CrSrTeO6 (P-31c, no. 163) by r²SCAN + spin-orbit coupling → MAE density 0.016 MJ/m³, magneto-crystalline anisotropy energy E_MCA 0.012 meV per magnetic atom